DFT results

SnGeSeTe monolayer of the SnS structure type whose top side carries Ge and Se and whose bottom side carries Sn and Te, second-lowest form kept from a search in a 2×2 cell, on the polar form's lattice, space group Cm | r²SCAN+rVV10 (remark: not checked against measurements; only roughly relaxed, and may have returned to the polar or another known form) | magnitude of ΔV across it 0.39 V | out-of-plane distance Δz between the two surface atomic planes 2.91 Å